First-principles data

1. wurtzite AlN (P63mc), Al on N's site, charge +3, spin 1/2, about C1 symmetry, nucleus: Al with 3 N at 1.79 to 1.94 Å and 1 Al at 2.31 Å, 2.31 Å from the atom with the most spin: PBEsol on HSE06 geometries (remark: this charge is never the stable one; the isotropic part lacks core polarization) isotropic ²⁷Al hyperfine coupling a 103 MHz, axial ²⁷Al hyperfine coupling b (A∥ = a + 2b) 21.4 MHz
2. alpha-Al2O3, interstitial H atom, charge 0, spin 1/2, about S6 symmetry, nucleus: Al with 6 O at 1.85 to 1.98 Å, 2.77 Å from the atom with the most spin, mean of 6 alike: hybrid DFT (HSE06) (remark: this charge is never the stable one; the isotropic part lacks core polarization) isotropic ²⁷Al hyperfine coupling a -2.52 MHz, axial ²⁷Al hyperfine coupling b (A∥ = a + 2b) 0.69 MHz